Simulation summary

formula & space group & case & theory & remark & result \\
\hline
double perovskite Ba2ScTaO6 & - & - & DFT (LDA) & doubtful: it includes the strain energy of another functional's geometry & enthalpy of formation -3.71 eV/atom \\
In2AlSb3 & P-3m1 & - & DFT-PBE & - & enthalpy of formation 0.03 eV/atom \\
RuAl2 & I4/mmm, No. 139 & at p = 4 GPa & DFT-PBE & without LO-TO splitting & top zone-centre optical mode 448 1/cm \\
C15 MgZn2 & - & relaxed from Fd-3m & DFT-r2SCAN & doubtful & relative energy vs. the P63/mmc polymorph 0.46 meV atom⁻¹ \\
MnFe3Ni12 & P4/mmm, No. 123 & +1.6% isotropic strain within the (001) plane & DFT-PBEsol & - & near-Fermi-level density of states (DOS, window half-width ≈ 0.4 eV) 0.848 states/eV per atom; spin polarization near the Fermi level -39.77 %; maximum local spin moment 3.176 μB; total energy per atom referenced to zero strain 4.605 meV atom⁻¹; average in-plane stress (tensile positive) 4.166 GPa \\
Cd2HgZnS4 & P3m1 & - & DFT-PBEsol & - & electron band mass 0.09 mₑ \\
HgZnTe2 & P-4m2, No. 115 & [001] axis strained uniaxially by -1.5% & DFT-PBE & - & mean ε_trans 0.571 % \\
LaY3O6 & R32, No. 155 & R3 chemical order, 38% hetero-pairs & MACE-MPA-0 (machine-learned potential) & - & volume 15.6 Å3/atom \\
Al5P4As & Imm2, No. 44 & - & DFT-PBE & - & density ρ 2.594 g/cm3; average nearest-neighbour interatomic distance 2.392 Å; lattice parameter along the a axis 3.925 Å; unit-cell parameter b 19.62 Å; lattice constant c 5.548 Å; mean distance between the aluminum site and the 4 closest atoms 2.403 Å \\
In2Ga2AlN5 & C2221 & -0.5% uniaxial strain along [010] & HSE06@PBE & - & calculated direct gap Eg,dir 1.664 eV \\
CoNiB2 & P4/mmm, No. 123 & - & DFT (LDA) & - & lattice parameter along the a axis 2.413 Å; lattice constant c 5.103 Å; density ρ 7.782 g/cm3; average nearest-neighbour interatomic distance 2.119 Å \\
Ba2PbSn3O9 & P4/mmm, No. 123 & - & MACE-MPA-0 (machine-learned potential) & without LO-TO splitting & top zone-centre optical mode 668 1/cm \\